DFT results

- Al3As2BiGaSb in Cm, monoclinic: PBEsol+D3(BJ) enthalpy of mixing ΔH_mix from the Cm end members GaAl3As2Sb2 and GaAl3As2Bi2 2.280 meV/atom